First-principles data

tetragonal intermetallic Ca2CoIn8 (space group P4/mmm)
functional: DFT (r2SCAN)
lattice constant a: 4.593 Å
lattice constant c: 12.27 Å

triclinic barium lanthanum ruthenium oxide Ba2LaRuO6 (space group P-1), Sr on the La site, 1 out of 4
functional: DFT (r2SCAN)
remark: not the ground state
lattice constant a: 6.022 Å
lattice constant b: 6.020 Å
lattice constant c: 6.063 Å
mean distance from the doped site to its 6 nearest neighbours: 2.398 Å
change in volume per atom: -0.199 %

orthorhombic strontium platinum silver germanide Sr2Pt3AgGe4 (space group C222), Al on the Ge site (site 3 of 3), 1 out of 12
functional: DFT (r2SCAN)
lattice constant a: 6.283 Å
lattice constant b: 6.304 Å
lattice constant c: 10.14 Å
mean distance from the doped site to its 5 nearest neighbours: 2.563 Å
change in volume per atom: 0.098 %

D019 Mg3Y
functional: DFT (r2SCAN)
lattice constant a: 6.699 Å
lattice constant c: 5.161 Å

TiV2WN2 (space group Imm2)
functional: DFT (r2SCAN)
lattice constant a: 3.936 Å
lattice constant b: 4.221 Å
lattice constant c: 8.264 Å
density: 8.747 g/cm³
mean distance to the nearest neighbour: 2.001 Å
shortest distance between two atoms: 1.969 Å

tetragonal ordered InAs0.75Sb0.25 (space group P-4m2), Te on the As site (site 2 of 2), 1 out of 12
functional: DFT (r2SCAN)
lattice constant a: 4.470 Å
lattice constant c: 12.37 Å
mean distance from the doped site to its 4 nearest neighbours: 2.913 Å
change in volume per atom: 2.200 %

rhombohedral ordered Cs1.5Na1.5As (space group R-3m)
functional: DFT (r2SCAN)
lattice constant a: 6.730 Å
lattice constant c: 24.97 Å

monoclinic W3ReSSe7 (space group Pm)
functional: r2SCAN+rVV10
lattice constant a: 5.681 Å
lattice constant b: 3.295 Å
lattice constant c: 13.05 Å
β of the conventional cell: 90.07 °

tetragonal calcium magnesium nickel germanide CaMgNiGe2 (space group I-4m2), Zr on the Ca site, 1 out of 5
functional: DFT (r2SCAN)
lattice constant a: 4.050 Å
lattice constant c: 10.95 Å
mean distance from the doped site to its 16 nearest neighbours: 3.226 Å
change in volume per atom: -2.851 %

tetragonal intermetallic TiRh2Ni (space group P4/mmm), Al on the Ni site, 1 out of 8
functional: DFT (r2SCAN)
lattice constant a: 3.864 Å
lattice constant c: 3.551 Å
mean distance from the doped site to its 12 nearest neighbours: 2.692 Å
change in volume per atom: 0.883 %

orthorhombic strontium magnesium rhodium germanide Sr2MgRh4Ge3 (space group C222), Ga on the Ge site (4-fold site), 1 out of 9
functional: DFT (r2SCAN)
lattice constant a: 6.002 Å
lattice constant b: 6.002 Å
lattice constant c: 10.52 Å
mean distance from the doped site to its 4 nearest neighbours: 2.620 Å
change in volume per atom: 0.139 %

triclinic intermetallic V3Mo3Al (space group P-1)
functional: DFT (r2SCAN)
lattice constant a: 5.332 Å
lattice constant b: 6.638 Å
lattice constant c: 6.716 Å
density: 7.677 g/cm³
mean distance to the nearest neighbour: 2.598 Å
shortest distance between two atoms: 2.546 Å

rhombohedral intermetallic Mg9LaY2 (space group R-3m), Sr on the La site, 1 out of 4
functional: DFT (r2SCAN)
lattice constant a: 6.088 Å
lattice constant c: 29.53 Å
mean distance from the doped site to its 20 nearest neighbours: 3.872 Å
change in volume per atom: 0.646 %

rutile HfO2
functional: hybrid DFT (HSE06)
lattice constant a: 4.839 Å
lattice constant c: 3.224 Å
density: 9.260 g/cm³
mean distance to the nearest neighbour: 2.090 Å
mean distance from Hf to its 6 nearest neighbours: 2.091 Å
expt.: HfO2 (phase not stated): density = 10.108 g/cm³ (X-ray diffraction)

ordered HfSe1.2Te0.8, 2D sheet
functional: DFT-PBEsol
lattice constant a: 3.759 Å
lattice constant b: 16.46 Å
height between the outermost atoms: 3.852 Å

rhombohedral intermetallic Co3Cu4 (space group R-3m), Ni on the Co site (site 2 of 2), x_Ni = 8.33%
functional: DFT (r2SCAN)
lattice constant a: 2.478 Å
lattice constant c: 44.35 Å
mean distance from the doped site to its 12 nearest neighbours: 2.513 Å
change in volume per atom: -0.224 %